Computed values

Crystal & Space group & System & Functional & Total magnetic moment per atom [μB per atom] & experiment \\
\hline
Rb$_{3}$PdMnO$_{4}$ & No. 63 & - & PBE+U & 0.0 & - \\
hcp Co & P63/mmc & - & TPSS & 1.7 & saturation moment per atom 1.715 μB (hexagonal, near 0 K) \\
Sn2V4C3Ge3 & P3m1 & on the lattice of Sn2Si4C3Ge3 & PBEsol & 0.4 & - \\
CuAlCr$_{4}$S$_{8}$ & No. 216 & - & PBE & 0.9 & - \\
Fe$_{2}$Pt$_{3}$ & No. 139 & in the unit cell of Fe$_{2}$Ni$_{3}$ & PBE & 1.1 & - \\
NiO & No. 166 & (11-20)-plane biaxial strain: +2.4% & WC & 0.0 & - \\
Na2MnF6 & Fm-3m & - & rVV10+U & 0.3 & - \\
FePtPdNi & No. 47 & - & LDA & 1.1 & - \\
C14 Laves phase TaFe$_{2}$ & - & - & PBE & 0.7 & - \\
MnVAs2Br2 & Pm & at 1.5 GPa & PBEsol & 0.6 & - \\
cubic perovskite CsMnF$_{3}$ & - & - & SCAN & 0.0 & - \\
Be12Cr & I4/mmm & - & PBE & 0.1 & saturation moment per atom 0.023 μB (Mn12Th type) \\